Computed values

Al (Fm-3m), in shear on (110) along [1-10], other stresses relaxed; r²SCAN (remark: past the first instability in r2SCAN); shortest Al-Al distance (among the unstrained crystal's neighbours, at the highest stress): 2.73 Å; longest Al-Al distance (among the unstrained crystal's neighbours, at the highest stress): 3.00 Å
Σ31 (7-32)[11-2] symmetric tilt grain boundary in CsCl-type RhAl; r²SCAN; shortest Al-Al distance: 2.59 Å; shortest Al-Rh distance: 2.35 Å; shortest Rh-Rh distance: 2.62 Å